DFT results

DFT (PBEsol) run on (101̄0)-oriented HfTa₂Nb₂ surface (R3̄m, #166), 10.9 Å thick film finished: N(E) within ~0.2 eV of EF = 1.313 states/eV per atom
DFT (PBEsol) run on (100)-oriented TiRu₄Ge₃ surface (I4/mmm, #139), 10.6 Å thick film (remark: doubtful) finished: N(E) within ~0.2 eV of EF = 0.510 states/eV per atom
DFT (PBEsol) run on (110)-oriented Rh₄CoGa₅ surface (P4/mmm, #123), 4.2 Å thick film finished: N(E) within ~0.2 eV of EF = 0.813 states/eV per atom, spin polarization around the Fermi energy = -27.40 %, maximum site-projected spin moment = 1.081 μB
HSE06 hybrid DFT run on PbCdSnTe3 (Imm2) finished: N(E) within ~0.2 eV of EF = 0.057 states/eV per atom
rev-vdW-DF2 run on TiV2WN2 (Imm2) finished: N(E) within ~0.2 eV of EF = 0.801 states/eV per atom
r2SCAN meta-GGA run on (100)-oriented PtNi₂Cu₅ surface (I4/mmm, #139), 7.2 Å thick film finished: N(E) within ~0.2 eV of EF = 0.854 states/eV per atom
rev-vdW-DF2 run on NbPdTe₂ (P2₁/c, #14), 2D sheet, 1-layer-thick film finished: N(E) within ~0.2 eV of EF = 0.523 states/eV per atom
r2SCAN meta-GGA run on ordered Mn₂Ga₀.₅Al₀.₅ (Cmmm, #65) finished: N(E) within ~0.2 eV of EF = 1.009 states/eV per atom
DFT-LDA run on Mg₄PdZn₂, film with its surfaces parallel to the (0001) planes, roughly 7 angstroms thick, using the ordered phase's crystallographic axes, outermost magnesium atoms replaced by indium (remark: doubtful) finished: N(E) within ~0.2 eV of EF = 0.499 states/eV per atom
r2SCAN+rVV10 run on Ni3N (P6322) finished: N(E) within ~0.2 eV of EF = 0.570 states/eV per atom
HISS run on VCu2 (I4/mmm), (110) surface, 8.8 Å film finished: N(E) within ~0.2 eV of EF = 0.500 states/eV per atom
optB88-vdW run on (100)-oriented RuIr₂Cu₂Al₄ surface (I4̄m2, #119), 8.1 Å thick film finished: N(E) within ~0.2 eV of EF = 0.580 states/eV per atom